Task: estimate the ωB97X-D3(BJ) result for the encounter complex for gas-phase conversion of MoH3Cl and AlH3 into MoH4 and AlH2Cl by ligand exchange (spin triplet).
Answer: Mo-Cl distance (bond that the reaction breaks) 2.28 Å, Mo-Cl Mayer bond order (bond that the reaction breaks) 1.00, Al-H distance (bond that the reaction breaks) 1.75 Å, Al-H Mayer bond order (bond that the reaction breaks) 0.43, Mo-H distance (bond that the reaction forms) 1.80 Å and Mo-H Mayer bond order (bond that the reaction forms) 0.52

Q: What does ωB97X-D3(BJ) give for the pre-reaction complex for the gas-phase abstraction reaction MoCl4 + GeH3 → MoCl3 + GeH3Cl (on the quartet potential energy surface)?
A: The Mo-Cl distance (bond that the reaction breaks) is 2.25 Å, the Mo-Cl Mayer bond order (bond that the reaction breaks) is 1.07, the Ge-Cl distance (bond that the reaction forms) is 3.15 Å and the Ge-Cl Mayer bond order (bond that the reaction forms) is 0.05.